DFT results

Within GGA-PBEsol, Co5Zr (F-43m) is found to have an energy of formation of -0.15 eV per atom.